| crystal | symmetry | system | functional | remark | surface energy [J/m2] |
|---|---|---|---|---|---|
| CdAlGe3Si3AsS | R3m | (10-14) slab | DFT-r2SCAN | may be polar | 1.09 |